Simulation summary

Calculations on PrS6Y3 (P21/m) with AMSET (on r2SCAN's bands) yield a photodiode electron mobility μ_n of 28.0 cm²/Vs and a μ_p in the photodiode of 25.0 cm²/Vs.
With r2SCAN+rVV10, we obtain for Ag2MgO4Si (I-4) a G of 16 GPa and a Young's modulus of 45 GPa.
Calculations on Cu3Mg2Zn (P63/mmc) with DFT-r2SCAN yield a phonon-limited electrical resistivity at 300 K in the lowest-resistivity direction of 7.03 μΩ cm.
With DFT-r2SCAN, we obtain for GaGeMg4Pt2 (P4/mmm) a photon-energy span of the hyperbolic band of 0.00 eV, a chroma √(a*² + b*²) of 3, a L* of 91, an a* (+ red, − green) of -2, a b* component in CIE L*a*b* color space of 2 and a minimum ħω_p over polarizations of 5.52 eV.
With DFT-r2SCAN, we obtain for AsN9 (P21/c) an electronic dielectric permittivity ε_el (r2SCAN meta-GGA) of 3.01.
Calculations on Ba2Cr2Ti4O13 (C2/m) with r2SCAN+U yield a mean atomic volume of 12.6 Å³ per atom.
Calculations on BaPdAs2 (Cmcm) with DFT-r2SCAN yield a bulk modulus of 71 GPa.
With DFT-r2SCAN, we obtain for MgHg12 (Im-3) a theoretical density of 12.47 g/cm^3, a cohesive energy of 0.57 eV per atom and an electronic density of states at the Fermi level N(E_F) of 0.35 per eV per atom.
With DFT-HSE06, we obtain for Ho6O12W (R-3) (remark: 4f levels left out) a computed min. direct gap of 4.51 eV.
With DFT-r2SCAN, we obtain for Ca2Se3Y (P-3m1) a mean atomic volume of 25.1 Å³ per atom.
With ensemble Monte Carlo (on r2SCAN's valleys corrected by HSE06), we obtain for AlCuSe4Zn2 (I-42m) a relative decrease in electron velocity between the peak-velocity field and twice that field of 32 %, a maximum electron drift velocity of 1.82 10⁷ cm/s, a field strength at which the electron drift velocity rises to 90% of its maximum of 22 kV/cm, a MC-simulated electron mobility μ_n along the applied field of 980 cm²/Vs, an electric field at peak electron drift velocity of 29 kV/cm and an average carrier energy for electrons under a 100 kV/cm applied field of 0.879 eV.
Calculations on Mg3Zr5 (Amm2) with r2SCAN, with independent particles yield a film extinction coefficient at 365 nm of 3.02 and a Re(ñ) of the film at 365 nm of 1.69.
With DFT-r2SCAN, we obtain for In2Li5Mg (I4/mmm) a G of 17 GPa and a Young's modulus of 42 GPa.
With r2SCAN, with independent particles, we obtain for Al2Cu4Pa (I4/mmm) a film extinction coefficient at 248 nm of 2.91 and a Re(ñ) of the film at 248 nm of 1.74.
Calculations on AlC2Hf4 (P63/mmc) with r2SCAN, for the best-conducting or the mean polarisation (remark: above a zero of ε1 at 1.75 eV that is too damped to count) yield a lowest plasmon energy (best-conducting or mean polarization) of 19.51 eV.
Calculations on ZrO2 (Pca21) with r2SCAN, of the electrons alone, at long wavelengths yield a birefringence of 0.068 and a refractive index n of 2.245. In the lab, ZrO2 (phase not stated) shows a size of the birefringence of 0.07 and a refractive index of 2.2 (at 633 nm).
Calculations on GeSc2Se (Cmcm) with DFT-r2SCAN yield a magnetic moment of 0.00 Bohr magnetons per atom.
Calculations on InS3Si (P-31m) with HSE06+D3 yield a magnetic moment of 0.00 Bohr magnetons per atom.
Calculations on Cu2ZnSnTe2Se2 (P1) with DFT-r2SCAN yield a theoretical density of 5.84 g/cm^3, a signed distance to the hull of all other phases (positive above) of 31 meV per atom and a cohesive energy of 3.12 eV per atom.
Calculations on BaO2Rb2 (Pbcn) with PBE0 yield an ε_inf of 3.02, a lowest zone-center optical phonon frequency of 29 cm^-1 and a top of the phonon spectrum at Γ with the LO–TO correction applied of 411 cm^-1.
With DFT-r2SCAN, we obtain for AlAu2Zr3 (Fd-3m) a Fermi velocity (RMS average) of 1.96 10⁵ m/s.
With r2SCAN+rVV10, we obtain for CaGeSe2 (Pm) a phononic thermal conductivity κ_ph parallel to the crystallographic a axis at 300 K from the BTE at the r2SCAN level of 3.85 W m-1 K-1, a lattice thermal conductivity along the b axis at 300 K (BTE, r2SCAN) of 5.63 W m-1 K-1, a r2SCAN BTE lattice thermal conductivity along c at 300 K of 3.85 W m-1 K-1, a phonon mean-free-path at a normalised accumulated thermal conductivity of 0.5 at 300 K (Peierls–Boltzmann equation, r²SCAN) of 13.9 nm, an isotope-pure κ_ph at T = 300 K, averaged over directions (BTE, r2SCAN) of 4.56 W m-1 K-1 and a proportion of heat-carrying phonon scattering due to four-phonon interactions in an r2SCAN BTE calculation at 300 K of 9.1 %.
With r2SCAN+rVV10, we obtain for the (110) surface of MgGeAs2 (I-42d) an ionisation energy of 5.44 eV.
With DFT-HSE06, we obtain for ordered In1.5Ga0.5O3 (Ia-3) a computed min. direct gap of 2.83 eV and a computed electronic band gap E_g with SOC included of 2.75 eV.
Calculations on Al2C2Nb3Zr (P3m1) with DFT-r2SCAN yield a minimum over directions of the phonon-limited resistivity ρ at 300 K (r2SCAN, with SOC correction if any) of 22.91 μΩ cm.
With DFT-r2SCAN, we obtain for CdP2Sn chalcopyrite an ε_inf of 10.70, a lowest zone-center optical phonon frequency of 60 cm^-1, a top of the phonon spectrum at Γ with the LO–TO correction applied of 355 cm^-1 and a largest principal static dielectric constant of 13.65. In experiments on it, the electronic permittivity is 10 (chalcopyrite, 300 K, unpolarized, infrared).
With DFT-r2SCAN, we obtain for CoPd2 (I41/amd) a mean atomic volume of 13.9 Å³ per atom.
Calculations on CaO3Si (Pbca) with DFT-r2SCAN yield a theoretical density of 3.06 g/cm^3, a signed distance to the hull of all other phases (positive above) of 42 meV per atom and a cohesive energy of 6.29 eV per atom. When CaO3Si (wollastonite, triclinic, P-1) is measured, the density is 2.905 g/cm³.
With DFT-r2SCAN, we obtain for the (012) surface of Nb5GaC2 (Immm) a surface energy σ of 2.43 J/m2.
Calculations on MgMn4O8 (P-1) with r2SCAN+U yield a highest magnetic moment on any atom of 3.30 μ_B, a magnetization of 0.00 T and an energy gain of the FM state over the most stable alternative spin configuration of -22 meV per magnetic atom.
With DFT-HSE06, we obtain for O3-type CrNaS2 (R-3m) a computed energy band gap of 2.35 eV.
With DFT-r2SCAN, we obtain for the (301) surface of Ta2Au (P42/mnm) an E_vac − E_F of 4.00 eV.